DFT results

hexafluoroacetylacetone (enol) adsorbed on bare Ge(100), with buckled dimers (p(2×2)) (coverage 0.78 per nm², intact) was studied in r²SCAN+rVV10, where its shortest C(adsorbate)-Ge(surface) bond length equals 2.06 Å, its shortest O(adsorbate)-Ge(surface) bond length equals 1.89 Å, its largest change in C-C bond length on adsorption equals 0.124 Å, its largest change in C-O bond length on adsorption equals 0.119 Å and its largest change in O-H bond length on adsorption equals -0.043 Å.

hexafluoroacetylacetone (enol) adsorbed on bare Si0.5Ge0.5(100), with buckled dimers (p(2×2)) (coverage 0.82 × 10¹⁴ cm⁻², molecular state) was studied in r²SCAN+rVV10 (remark: one random arrangement of the alloy), where its shortest C(adsorbate)-Ge(surface) bond length equals 2.03 Å, its shortest O(adsorbate)-Si(surface) bond length equals 1.70 Å, its largest change in C-C bond length on adsorption equals 0.132 Å, its largest change in C-O bond length on adsorption equals 0.119 Å and its largest change in O-H bond length on adsorption equals -0.045 Å.